- V3W6Cr2 [C2/m], (110) surface, 4.2 Å film: DFT-r2SCAN surface energy 3.39 J/m²
- Pt5B2(001) surface [C2/c], film 11.4 angstroms in thickness: DFT-r2SCAN surface energy 1.71 J/m²
- CuAuNi2(110) surface [P4mm], film 7.7 angstroms in thickness: DFT-r2SCAN (remark: doubtful: it includes the strain energy of another functional's geometry) surface energy 1.64 J/m²
- monoclinic ZrO2(001) surface, film 5.2 angstroms in thickness: DFT-r2SCAN (remark: doubtful: it includes the strain energy of another functional's geometry) surface energy 1.37 J/m² [observed: ZrO2 (monoclinic, P21/c): mean surface energy = 3.4 J/m² (surface enthalpy, anhydrous surface, averaged over facets, calorimetry on nanoparticles)]
- Ta6WC7 [C2/m], (100) surface, 9.8 Å film: DFT-PBEsol surface energy 2.42 J/m²
- FeSrO6I(11-20) surface [P312], film 10.4 angstroms in thickness: DFT-r2SCAN (remark: not the ground state; doubtful: two programs disagree under PBEsol) surface energy 0.93 J/m²
- MoCs2OBr5(100) surface [I4mm], film 11.2 angstroms in thickness: DFT-HSE06 surface energy 0.08 J/m²
- IrPt4Pd3 [I4/mmm], (100) surface, 9.7 Å film: DFT-PBEsol surface energy 2.29 J/m²
- AgPd2RhSc4(10-10) surface [R-3m], film 5.3 angstroms in thickness: DFT-HSE06 (remark: doubtful: it includes the strain energy of another functional's geometry) surface energy 1.41 J/m²
- Hg2U(10-11) surface [P6/mmm], film 9.8 angstroms in thickness: PBEsol+SOC surface energy 1.07 J/m²
- LaSe2(100) surface [Immm], film 4.3 angstroms in thickness: DFT-HSE06 (remark: doubtful: it includes the strain energy of another functional's geometry) surface energy 0.49 J/m²
- In3AgRh2La3(10-10) surface [P-62m], film 13.1 angstroms in thickness: PET-MAD-S 1.6 (machine-learned potential) surface energy 1.08 J/m²